Calculated properties

Crystal, Space group, Method, Density of states within about 0.2 eV of the Fermi level [states/eV per atom], Mean Fermi velocity [10⁵ m/s]
trigonal TaSbF, P3m1, DFT (LDA), 0.368, 5.918